cluster of 6 Co atoms on a single layer of 1T-PtSe2, adsorption only, no surface reaction by HSE06+D3(BJ)//r2SCAN+rVV10 (remark: the same calculation in r2SCAN+rVV10 missed its lab check; a larger cell may hold a lower, longer shape; rests on an intact structure that is metastable against reacting with the surface; the program warned about an electronic state; the flat form isn't level) → energy of the heaped or upright form less the flat-lying form 0.10 eV
N2H4 adsorbed on Ir(111) precovered with 1.9 (MeCp) per nm², 1.61 nm² cell by RPBE//rev-vdW-DF2 (remark: the same calculation in rev-vdW-DF2 missed its lab check on clean surfaces; the clean surface's cell may differ in width) → adsorption energy difference from the bare surface (positive if weaker) 0.43 eV
surface step H2O* + Cl* → HCl* + OH* on the Co/Si-terminated (100) face of CoSi by optB88-vdW//rev-vdW-DF2 (remark: not checked against measurements) → reaction energy E_rxn, non-interacting separate adsorbates 0.51 eV
amorphous SiO2 film surface with an areal OH density of 4.1/nm², reaction O-H* + Mo(PhEt)2 → O-Mo(PhEt)(PhEt·H)* (Mo(PhEt)2 = bis(ethylbenzene)molybdenum) at a full inhibitor layer of butylphosphonic acid (bound by BuPO3H2 + OH* → PC4H10O3* + H2O; 3.4 per nm²), less one molecule per cell,, 1.45 nm² supercell by HSE06-D3(BJ)//r2SCAN+rVV10 (remark: not checked against measurements; a spectator ligand has slipped on or left its metal; one patch of a glass that a learned potential made; the slab has a lower form) → adsorbed-product state energy with respect to the isolated reactants 0.31 eV